Calculated properties

compound, space group, system, theory, result
PbSiGe6, I-4, +3% biaxial strain in the (001) plane, GFN1-xTB (tight binding), "mean density of states in a window of roughly ±0.2 eV centred on E_F 0.045 states/eV per atom; elastic strain energy 12.51 meV atom⁻¹; average in-plane normal stress (+ tensile, − compressive) 2.490 GPa"
AsTi, "P63/mmc, #194", uniaxial strain ε = +3% along [11-20], DFT-LDA, mean density of states in a window of roughly ±0.2 eV centred on E_F 0.436 states/eV per atom; elastic strain energy 6.910 meV atom⁻¹; uniaxial stress σ (positive in tension) 4.469 GPa